DFT results

Within HSE, CaCu3Ga2Sb2O12 (Pn-3) is found to have an ε_∞ of 4.24, a refr. index of 2.06, a Δn of 0.000, a below-gap reflectance of 0.120 and a clamped-ion polarisability of 25.7 Å³ per formula unit.
Within HSE, Ba4OI6 (P63mc) is found to have an ε_∞ of 3.79, a refr. index of 1.95, a Δn of 0.006, a below-gap reflectance of 0.103 and a clamped-ion polarisability of 49.7 Å³ per formula unit.
Within r²SCAN, ZnAlON (Pca21) is found to have an ε_∞ of 4.23, an ε_ion of 4.13, a refr. index of 2.06, a Δn of 0.188, a below-gap reflectance of 0.120 and a clamped-ion polarisability of 5.95 Å³ per formula unit.
Within r²SCAN, BaLaMgNbO6 (F-43m) (remark: has imaginary modes) is found to have an ε_∞ of 4.66, a refr. index of 2.16, a Δn of 0.000, a below-gap reflectance of 0.135, a clamped-ion polarisability of 17.1 Å³ per formula unit and a highest polar LO phonon frequency of 723 cm-1.
Within r²SCAN and r²SCAN+rVV10, CuC6N2H4SCl (Ima2) is found to have an ε_∞ of 4.53, an ε_ion of 1.42, a refr. index of 2.13, a Δn of 0.776, a below-gap reflectance of 0.130 and a clamped-ion polarisability of 22.5 Å³ per formula unit.
ThB4O8 (C2/c) was studied in HSE, where its ε_∞ equals 3.46, its refr. index equals 1.86, its Δn equals 0.036, its below-gap reflectance equals 0.090 and its clamped-ion polarisability equals 12.1 Å³ per formula unit.
Ba2Zr7O16 (R-3) was studied in r²SCAN, where its ε_∞ equals 4.60, its ε_ion equals 17.6, its refr. index equals 2.14, its Δn equals 0.060, its below-gap reflectance equals 0.132 and its clamped-ion polarisability equals 42.9 Å³ per formula unit.
Within r²SCAN and r²SCAN+rVV10, Sb2SeS2 (C2/m) is found to have an ε_∞ of 10.6, an ε_ion of 32.3, a refr. index of 3.26, a Δn of 1.197, a below-gap reflectance of 0.282 and a clamped-ion polarisability of 24.1 Å³ per formula unit.
CuSb2F12 (P-1) was studied in HSE, where its ε_∞ equals 2.20, its refr. index equals 1.48, its Δn equals 0.020, its below-gap reflectance equals 0.038 and its clamped-ion polarisability equals 13.0 Å³ per formula unit.
Within HSE, LuOBr (P4/nmm) is found to have an ε_∞ of 3.90, a refr. index of 1.97, a Δn of 0.147, a below-gap reflectance of 0.107 and a clamped-ion polarisability of 6.82 Å³ per formula unit.
In2S5 (Cc) was studied in r²SCAN and r²SCAN+rVV10, where its ε_∞ equals 6.56, its ε_ion equals 15.0, its refr. index equals 2.56, its Δn equals 0.202, its below-gap reflectance equals 0.192 and its clamped-ion polarisability equals 25.6 Å³ per formula unit.
Within HSE, CuSc5S8 (F-43m) is found to have an ε_∞ of 6.29, a refr. index of 2.51, a Δn of 0.000, a below-gap reflectance of 0.185 and a clamped-ion polarisability of 45.0 Å³ per formula unit.
Pb2(C2O4)Cl2 (C2/m) was studied in r²SCAN, where its ε_∞ equals 4.23, its ε_ion equals 27.3, its refr. index equals 2.06, its Δn equals 0.159, its below-gap reflectance equals 0.119 and its clamped-ion polarisability equals 20.4 Å³ per formula unit.
Within r²SCAN, half-Heusler TiRhSb (F-43m) is found to have an ε_∞ of 17.3, an ε_ion of 8.44, a refr. index of 4.16, a Δn of 0.000, a below-gap reflectance of 0.375 and a clamped-ion polarisability of 11.5 Å³ per formula unit.
ReTeS (F-43m) was studied in r²SCAN, where its ε_∞ equals 15.3, its ε_ion equals 0.68, its refr. index equals 3.91, its Δn equals 0.000, its below-gap reflectance equals 0.351 and its clamped-ion polarisability equals 12.8 Å³ per formula unit.
Within HSE, EuB4O7 (Pmn21) is found to have an ε_∞ of 3.16, a refr. index of 1.78, a Δn of 0.002, a below-gap reflectance of 0.078 and a clamped-ion polarisability of 10.1 Å³ per formula unit.